Simulation summary

BaHOCl in P63mc; optB88-vdW; formation energy -2.40 eV/atom; vs experimental value: BaCl2Ba(OH)2 (phase not stated): formation enthalpy = -1824.4 kJ/mol (298 K)
Ti3Mo3RhCu in R3; r2SCAN+SOC; formation energy -0.20 eV/atom
HfZrPt2S8 in C2/m; LDA (remark: doubtful: it includes the strain energy of another functional's geometry); formation energy -1.11 eV/atom
SbB3P2As2 in P3m1; LDA; formation energy -0.12 eV/atom